Simulation summary

Crystal, Symmetry, Method, Formation energy [eV per atom]
Sc6SnSe3S2, "C2/m, no. 12", r2SCAN, -1.7